Computed values

Q: What does LAK on r²SCAN geometries give for an O atom (bonded to 1 In, 1 Ga and 1 Zn; 3.98 Å from the defect) at an O vacancy holding one H (charge -1; as H on metal; the missing O was bonded to 1 In, 1 Ga and 1 Zn; nearest metals Ga at 1.4 Å, In at 1.7 Å, Zn at 2.2 Å, Zn at 3.3 Å and In at 3.5 Å) in amorphous InGaZnO4 (remark: such values missed their lab check; a learned potential made the glass; metals trap two of the electrons, and in HSE06 such forms are almost never as stable as charge +1)?
A: The quadrupole coupling C_Q of ¹⁷O is 5.36 MHz.